With RPBE, we obtain for the Si-doped Σ7 (321)[-111] symmetric tilt grain boundary of fcc Ir (solute coverage of 1.21 nm⁻²) (remark: the same calculation in r2SCAN missed its lab check) a segregation energy from its most stable site in bulk Ir (negative if bound) (most stable site) of -0.90 eV.